We ran r2SCAN+rVV10 on the band of the O-H stretch of OH bonded to Ru and Si (one mode per cell) at the reacting site before the step O-Ru(C5H5)* + H2O → O-Ru(OH)* + CpH (earlier: RuCp2 binds at O-H and loses Cp as CpH) on α-cristobalite SiO$_2$(101) with a single-silanol density of 4.9 nm⁻² (A$_{cell}$ = 1.6 nm²) (remark: not checked against measurements) and found that its per-cell infrared absorption intensity for light polarized normal to the surface is 8.0 km/mol.

We ran DFT (PBEsol) on the band of the antisymmetric Si-N stretch of NH bonded to two Si (one mode per cell) on amorphous Si3N4 with 4.3 F and 4.3 NH per nm² (A$_{cell}$ = 1.2 nm²) (remark: not checked against measurements; one small patch, and a learned potential made the glass) and found that its per-cell infrared absorption intensity for light polarized normal to the surface is 0.2 km/mol.

We ran DFT (PBEsol) on the band of the antisymmetric C-H stretch of CH3 bonded to Si (5 modes per cell) at the reacting site after the step SiMe3Cl → SiMe3* + Cl* on (-111)-oriented monoclinic HfO$_2$ with a bare surface (A$_{cell}$ = 1.3 nm²) (remark: not checked against measurements; the product may have lower forms) and found that its per-cell infrared absorption intensity for light polarized normal to the surface is 4.1 km/mol.

We ran DFT (PBEsol) on the band of the N-C stretch of CH2 bonded to C and N (mixed with the N-C stretch of CH3 bonded to N; the higher in wavenumber of 2 such; 3 modes per cell) at the reacting site after the step Si-H* + Hf(NEtMe)4 → Si-Hf(NEtMe)3* + HNEtMe on Si(100)-(2×1), with one H on each dimer atom (1.2 nm² cell) (remark: not checked against measurements; the product may have lower forms; rough, from few k-points) and found that its per-cell infrared absorption intensity summed over x and y in the surface plane is 68 km/mol.

When the band of the skeletal bend at CH bonded to two C and two Ru (mixed with the skeletal bend at CH bonded to two C and Ru; Ru-C stretch of CH bonded to two C and Ru; one mode per cell) at the reacting site after the step RuCp2 → Ru(C5H5)* + C5H5* on bare Ru(0001) (1.0 nm² cell) is calculated with r2SCAN+rVV10 (remark: not checked against measurements; the product may have lower forms), the per-cell infrared absorption intensity for light polarized normal to the surface is 0.0 km/mol.